DFT results

## PbSnSSe (R3m), at p = 3 GPa
PBEsol results
atomic volume: 24.8 A^3/atom

## Cd3CTe (Pmmm)
LDA results
electronic DOS in a window of about ±0.2 eV centered on the Fermi energy: 0.242 states/eV per atom

## CsPbBrCl2 (P4/mmm), (100)-plane biaxial strain: -2%
LDA results
CBM effective mass: 0.15 m0

## Cs2LiInCl4 (P4mm), in the Cs2LiAgCl4 lattice
HSE06 results
computed lowest direct band-gap energy E_dir: 3.269 eV